formula & symmetry & method & result \\
\hline
Rb3LaBr6 & No. 146 & r2SCAN0 & formation enthalpy -2.21 eV per atom \\
Rb2BeP2 & Cmc21 & r2SCAN & mass density 3.15 g/cc; energy above the convex hull of competing phases 46 meV per atom; cohesive energy 2.93 eV per atom \\
SiBPO6 & P212121 & r2SCAN & magnetization M 0.00 Bohr magnetons per atom \\
Mn2Fe2N & No. 123 & r2SCAN & largest local moment 3.08 μB; spontaneous magnetization 2.46 T; absolute DOS spin polarization at E_F 40 %; energy change from FM to the most stable non-FM ordering 57 meV per magnetic atom \\
Li3Sc3As4 & No. 166 & r2SCAN & mass density 4.28 g/cc; cohesive energy 4.08 eV per atom; density of states at the Fermi energy 0.08 per eV per atom \\
Ca2PbIrO6 & No. 14 & r2SCAN & mass density 7.52 g/cc; energy above the convex hull of competing phases 74 meV per atom; cohesive energy 5.01 eV per atom \\
LiCaNi4 & F-43m & r2SCAN & formation enthalpy -0.08 eV per atom \\
CeMgF6 & No. 84 & r2SCAN & computed band gap E_g 2.66 eV \\
NaLi2GaP2 & No. 115 & r2SCAN+rVV10 & formation enthalpy -0.68 eV per atom \\
SrZn2N2 & No. 164 & AFQMC on cohesion (with the RPA's size correction) & auxiliary-field QMC cohesive energy E_coh 3.26 eV per atom; relative correlation contribution to the cohesive energy 59 % \\
Fe2VAl & No. 123 & PBEsol & volume 11.2 Å^3/atom \\
Al3BC & No. 194 & r2SCAN & mass density 2.85 g/cc; cohesive energy 5.11 eV per atom \\